{"compound": "Ti2MnSe6", "space_group": "C2/m, #12", "method": "r²SCAN", "magnetic moment per atom [μB/atom]": 0.34}
{"compound": "NiWO4(0 0 1)", "space_group": "P2_1/c, #14", "system": "7.5 Å thin film", "method": "HSE06", "magnetic moment per atom [μB/atom]": 0.33}
{"compound": "Fe6Al2GaB6", "space_group": "C2/m", "method": "GGA-PBEsol", "magnetic moment per atom [μB/atom]": 0.48}
{"compound": "ordered CoTeCl0.5Br0.5", "space_group": "Pmm2, #25", "system": "freestanding sheet, 1-layer", "method": "LDA", "magnetic moment per atom [μB/atom]": 0.00}
{"compound": "GdZnPO(11-20)", "space_group": "R-3m, #166", "system": "3.9 Å thin film", "method": "PBEsol+SOC", "magnetic moment per atom [μB/atom]": 1.74}
{"compound": "Y3Fe2B2N3(1 0 0)", "space_group": "I4/mmm, #139", "system": "3.4 Å thin film", "method": "HSE06", "magnetic moment per atom [μB/atom]": 0.55}
{"compound": "Cs2IrCl4Br2", "space_group": "I4/mmm", "method": "SCAN+rVV10", "magnetic moment per atom [μB/atom]": 0.11}
{"compound": "YFe4As2", "space_group": "P42/mnm", "system": "(100) surface, 7.1 Å film", "method": "GGA-PBEsol", "magnetic moment per atom [μB/atom]": 0.73}